Simulation summary

am-InGaZnO4, O atom (bonded to 3 In and 1 Zn; 2.46 Å from the defect) at an O vacancy (charge +2; the missing O was bonded to 3 In and 1 Ga; nearest metals In at 2.2 Å, Ga at 2.4 Å, In at 2.4 Å, In at 2.6 Å and Ga at 3.4 Å) / HSE06 on r2SCAN geometries (remark: such values missed their lab check; a learned potential made the glass) / C_Q(¹⁷O): 2.73 MHz